Calculated properties

Mn4RhPt (F-43m, no. 216)
functional: TM
remark: not the ground state
D(E) averaged from about 0.2 eV below to about 0.2 eV above EF: 1.108 states/eV per atom
spin polarisation near the Fermi level: 53.26 %
maximum local spin moment: 1.248 μB

Mn3Co (I4/mmm, no. 139)
functional: optB88-vdW
D(E) averaged from about 0.2 eV below to about 0.2 eV above EF: 1.421 states/eV per atom

NbPt5Zn2 (I4/mmm, no. 139)
functional: PBEsol
D(E) averaged from about 0.2 eV below to about 0.2 eV above EF: 0.412 states/eV per atom

Sr2Rh2Ru (Immm, no. 71)
functional: r²SCAN
D(E) averaged from about 0.2 eV below to about 0.2 eV above EF: 0.556 states/eV per atom
spin polarisation near the Fermi level: -11.83 %
maximum local spin moment: 1.025 μB

CdHfPd2 (Fm-3m)
functional: LDA
D(E) averaged from about 0.2 eV below to about 0.2 eV above EF: 0.548 states/eV per atom
Fermi velocity averaged over the Fermi surface: 5.737 10⁵ m/s
G_Hill: 39.98 GPa
Young's modulus (Voigt–Reuss–Hill average): 111.5 GPa
stiffness matrix element C11: 194.5 GPa
stiffness matrix element C12: 166.8 GPa

D022 VAl3
functional: PBEsol
D(E) averaged from about 0.2 eV below to about 0.2 eV above EF: 0.255 states/eV per atom
Fermi velocity averaged over the Fermi surface: 1.997 10⁵ m/s

Ta3Cu4 (I4/mmm, no. 139)
functional: MS-B86bl
D(E) averaged from about 0.2 eV below to about 0.2 eV above EF: 0.708 states/eV per atom

Pt2Se3 (R-3m, no. 166)
functional: r2SCAN+rVV10
D(E) averaged from about 0.2 eV below to about 0.2 eV above EF: 0.485 states/eV per atom

Sc2MoS (R-3m, no. 166)
functional: HSE06
D(E) averaged from about 0.2 eV below to about 0.2 eV above EF: 0.369 states/eV per atom
spin polarisation near the Fermi level: 15.95 %
maximum local spin moment: 1.057 μB

MgPt2Al (P4/mmm, no. 123), -0.5% [001] uniaxial strain
functional: LDA
D(E) averaged from about 0.2 eV below to about 0.2 eV above EF: 0.310 states/eV per atom
Fermi velocity averaged over the Fermi surface: 6.768 10⁵ m/s
elastic strain energy: 0.236 meV/atom
σ_uniaxial (tensile > 0): -0.617 GPa

PbGeAs2 (Fdd2)
functional: N12
remark: doubtful: it relaxed to a cell whose proportions differ from the given one's by over 8%
D(E) averaged from about 0.2 eV below to about 0.2 eV above EF: 0.125 states/eV per atom

Co3Cu2Pd2Ni (P-4m2, no. 115)
functional: PBEsol
D(E) averaged from about 0.2 eV below to about 0.2 eV above EF: 1.171 states/eV per atom
spin polarisation near the Fermi level: -74.18 %
maximum local spin moment: 1.772 μB